DFT results

## ordered IrSnSe0.5S0.5 (Pc), 2/2 superlattice
PET-OMat-S (machine-learned potential) results
θ_D^el: 313.9 K

## ScCoC2 (Amm2)
HSE06 results
θ_D^el: 666.0 K

## Ir2Pb3 (P-3m1)
PBEsol results
θ_D^el: 153.9 K

## SnSiC (I-4m2)
PET-OMat-S (machine-learned potential) results
θ_D^el: 336.1 K

## CrWB8 (P2/m), 1/1 superlattice
PET-OMat-S (machine-learned potential) results
θ_D^el: 937.6 K

## Ta2CoAgCu4 (Pmm2), 1/1 superlattice
EAM (force field) results
remark: doubtful: it relaxed to a cell whose proportions differ from the given one's by over 8%
θ_D^el: 280.8 K

## TiVB2 (Pmc21), 2/2 superlattice
PET-MAD-S 1.6 (machine-learned potential) results
θ_D^el: 904.2 K

## MoPt2Pd2 (C2/m)
EAM (force field) results
θ_D^el: 236.5 K

## Ta6RhSb (Pm-3), 1/1 superlattice
MACE-MPA-0 (machine-learned potential) results
θ_D^el: 296.7 K

## Cu2AlGaO4 (P-3m1), 1 + 1 superlattice
PBEsol results
θ_D^el: 539.6 K

## Cr3Mo3Ge2 (R-3), 2 + 2 superlattice
PBEsol results
θ_D^el: 527.0 K

## ordered TaAs0.5P0.5 (Imm2), 1/1 superlattice
PET-OMat-S (machine-learned potential) results
θ_D^el: 390.2 K

## MgNbFeCo (P4/mmm), 2/2 superlattice
r2SCAN results
θ_D^el: 516.2 K

## ZrSnSe2S2 (P-4), 2/2 superlattice
PBEsol results
θ_D^el: 132.4 K

## Ir4CoPtNi2 (P-4m2), 1/1 superlattice
PBEsol results
θ_D^el: 424.9 K

## MgHfZr (P21/m), 2/2 superlattice
PBEsol results
θ_D^el: 297.8 K

## Rb2K2ZnCdPbSn (Cm), 1/1 superlattice
PET-MAD-S 1.6 (machine-learned potential) results
θ_D^el: 129.3 K

## LaCoPt (Imma)
PET-OMat-S (machine-learned potential) results
θ_D^el: 204.4 K

## ordered Cd0.5Hg0.5P2 (F222)
PET-OMAD-S (machine-learned potential) results
θ_D^el: 247.9 K

## Ta3W3Au2 (R32), 1/1 superlattice
PET-OMAD-S (machine-learned potential) results
θ_D^el: 240.6 K

## CoPdMnNi (R3m), 1/1 superlattice
SevenNet-l3i5 (machine-learned potential) results
θ_D^el: 343.0 K

## ZnGaPO (Pmc21)
MACE-MPA-0 (machine-learned potential) results
θ_D^el: 358.3 K

## CoIrPt2Cu2 (C2/m), 1 + 1 superlattice
MACE-MPA-0 (machine-learned potential) results
θ_D^el: 328.9 K

## Nb5RuSiGe (Pmm2), 1 + 1 superlattice
MACE-MPA-0 (machine-learned potential) results
θ_D^el: 401.2 K